Simulation summary

compound  symmetry  functional  remark  energy relative to the I-42d order [meV/atom]
Ga2AsSb  Aem2  PBEsol  -  2.350
CuAu-ordered AgInSe₂  -  r²SCAN  -  11.78
AgAlS₂  No. 115  PBEsol+D3(BJ)  doubtful: it includes the strain energy of another functional's geometry  33.34
CdSiAs₂  No. 38  HSE06  doubtful: it includes the strain energy of another functional's geometry  163.0